Calculated properties

HSE06@PBE gives HfOS (P-4m2) a calculated band gap of 3.11 eV.
WC predicts that 3C-SiC (F-43m) (+1.2% uniaxial strain along [001]) has a calculated smallest direct gap of 4.451 eV. In experiments on unstrained SiC (3C, F-43m), the smallest direct gap is 5.8 eV (X5v-X1c critical point transition, assigned with band calculation, reflectivity).
PET-OMat-S (machine-learned potential) predicts that Mn2Fe3Co7 (Fmmm) has a volume of 10.5 Å³/atom.
rev-vdW-DF2 predicts that NbW3Se8 (Pm) has a volume of 21.1 Å³/atom.